{"compound": "(0001)-oriented 4H-SiC with all top-layer Si atoms capped 1:1 by H", "system": "F atom (in CHF2; bonded to C; one of 2 alike) of reacted CF2 (turned into CHF2 (with H from the slab, on Si)), coverage 1.02 × 10¹⁴ cm⁻²", "method": "r2SCAN ΔSCF on r2SCAN+rVV10 geometries", "remark": "not checked against measurements; other products may be lower", "F 1s CLS vs. C-bonded F in gas-phase CF2 [eV]": -3.91, "initial-state term of ΔE_B(F 1s) relative to F attached to C in CF2 gas [eV]": -1.81, "final-state effect on the F 1s core-electron binding energy shift from F bonded to C in gaseous CF2 [eV]": -2.10}
{"compound": "elementary step SiHBr* + * → SiBr* + H* on tetragonal MoSi2(112) with Si termination", "method": "optB88-vdW//rev-vdW-DF2", "remark": "not checked against measurements; the surface itself rearranges", "surface reaction energy ΔE, each adsorbate in its own cell [eV]": -0.08}
{"compound": "Si(100)-(2×1), with one NH2 and one H on each dimer, and every NH2 on the same side of the row", "system": "recoil ejection of NH2 from the surface, whole NH2 group kicked along the outward surface normal, 1 N–Si bond to the surface, group's N atom 0.61 Å below the topmost atom, 1.18 nm² cell, 0 K", "method": "PBEsol on r2SCAN geometries", "remark": "the same calculation in r2SCAN missed its lab check on differences between elements' cohesive energies", "neutral NH2 removal energy at frozen geometry [eV]": 4.24}
{"compound": "amorphous InGaZnO4", "system": "O atom (bonded to 2 In and 1 Ga at 1.82 to 2.19 Å), quenched structure 8, no defects", "method": "r2SCAN meta-GGA", "remark": "such values missed their lab check; a learned potential made the glass", "¹⁷O quadrupole coupling C_Q (eQV_zz/h) [MHz]": 4.86, "quadrupolar asymmetry": 0.34}
{"compound": "amorphous mixed oxide of indium, gallium and zinc in the atomic proportions 1:2:1", "system": "Zn atom (bonded to 4 O at 1.91 to 2.10 Å), quenched structure 2, no defects", "method": "LAK on r2SCAN geometries", "remark": "such values missed their lab check; a learned potential made the glass", "C_Q (e²qQ/h) of ⁶⁷Zn [MHz]": 20.2}
{"compound": "HfO2 in the monoclinic P21/c phase with cation-site fractions of 12.5% Al and 6.25% Ge and a compensating O-site vacancy fraction of 3.12%", "system": "0 GPa, Hf26Al4Ge2O62 quasirandom supercell, single configuration", "method": "r2SCAN+rVV10", "remark": "not checked against measurements; the polar phase is strongly distorted", "relative energy (polar Pca2_1 phase = 0) [meV per formula unit]": -66.3}
{"compound": "gas-phase reaction [BMe2(SH)]2 → 2 BMe2(SH)", "method": "PBE0-D3(BJ)", "remark": "not checked against measurements", "reaction enthalpy for dissociation at 298 K [kJ/mol]": 34.0, "entropy change of the reaction at 298 K and 1 bar [J/(mol K)]": 222}
{"compound": "amorphous indium-zinc oxide (1:3 In:Zn)", "system": "In atom (bonded to 6 O; 3.77 Å from the defect) at an O vacancy holding one H (charge -1; as H on metal; the missing O was bonded to 4 Zn; nearest metals Zn at 1.3 Å, Zn at 1.7 Å, Zn at 1.7 Å, Zn at 2.8 Å and In at 3.3 Å)", "method": "HSE06 on r2SCAN geometries", "remark": "such values missed their lab check, which had only other elements; a learned potential made the glass; it may ionize in a larger cell; metals trap two of the electrons, and in HSE06 such forms are almost never as stable as charge +1; includes a lasting rearrangement of the glass", "¹¹⁵In NMR quadrupolar coupling parameter C_Q [MHz]": -132}
{"compound": "[PdCl(OH)(H2O)2] species in an aqueous medium", "system": "square planar, spin multiplicity 1", "method": "ωB97M-V/SMD//B3LYP-D4 with no outer waters", "IAO partial charge of Pd [e]": 0.89, "net charge on the Cl ligand from IAO population analysis [e]": -0.61, "average IAO charge per water ligand [e]": 0.15, "net charge of the coordinated OH group in the intrinsic atomic orbital basis [e]": -0.58, "most positive H atomic charge (IAO) [e]": 0.443}
{"compound": "InAs (F-43m) with C replacing 1.56% of the In atoms (2.8×10²⁰ cm⁻³)", "system": "periodic doping, neutral charge state, lattice vectors held at pristine r2SCAN+rVV10 values, SOC off", "method": "TASK on r2SCAN geometries", "remark": "not checked against measurements; its carriers are neither clearly free nor bound; the conduction band edge is ill-defined", "doping-induced energy shift of the bottom level of the split CB edge manifold [eV]": -0.398, "unfolding weight of the lowest-energy CBM sublevel [%]": 60, "dopant-induced shift of the second-lowest CBM sublevel [eV]": 0.476, "CB-edge spectral weight in the 2nd-lowest split level [%]": 37}
{"compound": "hafnium(IV) silicate", "space_group": "I4_1/amd, tetragonal", "system": "oxygen–silicon divacancy, charge -1, spin 1/2, about C1 symmetry, nucleus: O with 2 Hf at 2.05 to 2.13 Å and 1 O at 2.22 Å, with the most spin", "method": "HSE06 hybrid DFT", "remark": "this charge is never the stable one", "smallest-magnitude principal value of the ¹⁷O hyperfine tensor [MHz]": 66.5, "intermediate-magnitude principal value of the ¹⁷O hyperfine tensor [MHz]": 68.4, "¹⁷O HFC principal value A_ii (greatest in magnitude) [MHz]": -322, "core-polarization contribution to the ¹⁷O isotropic hyperfine coupling constant [MHz]": 111}
{"compound": "reaction SiClI* → SiI* + Cl* on Ru/Si-terminated CsCl-type RuSi(110)", "method": "rev-vdW-DF2", "d(Cl–Si) at the transition state for the bond being cleaved [Å]": 2.53, "rigid-slab imaginary frequency at the first-order saddle point, given as a positive number [cm-1]": 60, "net atomic Bader charges summed over the adsorbate in the transition state [e]": -0.04, "change in forward activation energy on including zero-point energy [eV]": -0.02}
{"compound": "corundum (aluminium oxide)", "system": "beryllium substituting for aluminum, 1E20 defects/cm3 of charge +3, Be relaxes away from the ideal site, no phonon scattering by carriers, direction-averaged", "method": "HSE06 (partly with r2SCAN force constants) + T-matrix and Boltzmann transport", "remark": "the same calculation in r2SCAN missed its lab check on dopants that give free carriers; the defect's scattering is probably a little low", "lattice thermal conductivity at room temperature with defect scattering from force-constant changes only [W/m-K]": 27.3}
{"compound": "e + Fe(CO)3(NH3) → NH3 + Fe(CO)3+ + 2e (dissociative ionization, gas phase)", "method": "PBE0-D3(BJ)//ωB97X-D3(BJ)", "remark": "not checked against measurements", "reaction threshold energy from thermochemistry at 0 K [eV]": 8.29}
{"compound": "gaseous Si(NMe2)(OEt)", "system": "name: (dimethylamido)(ethoxo)silicon", "method": "binary-encounter-Bethe (BEB) theory on Hartree-Fock orbitals with an ωB97M-V threshold", "remark": "not checked against measurements", "total electron-impact ionization cross section at 10 eV [Å²]": 0.363, "total electron-impact ionization cross section at 12 eV [Å²]": 1.08, "total electron-impact ionization cross section at 15 eV [Å²]": 2.50, "total electron-impact ionization cross section at 20 eV [Å²]": 6.08, "total electron-impact ionization cross section at 30 eV [Å²]": 11.6, "total electron-impact ionization cross section at 50 eV [Å²]": 16.4}
{"compound": "amorphous Ga-Zn oxide (Ga:Zn = 1:1)", "system": "Ga atom (neighbours O at 1.82, 1.83 and 1.88 Å; nearest metal Zn at 2.63 Å; 2.72 Å from the defect) with the most spin in its sphere at an O vacancy holding one H (charge 0; as H on metal; the missing O was bonded to 1 Ga and 2 Zn; nearest metals Zn at 1.5 Å, Zn at 2.1 Å, Ga at 2.7 Å, Ga at 3.0 Å and Ga at 3.4 Å)", "method": "r2SCAN meta-GGA", "remark": "a learned potential made the glass; this form is never the stable one in HSE06", "spin-up minus spin-down s-electron count in the atomic PAW sphere [electrons]": 0.087, "α minus β p-electron population in the atom's PAW sphere [electrons]": 0.103, "spin-up minus spin-down d occupation in the atom's PAW sphere [electrons]": 0.013}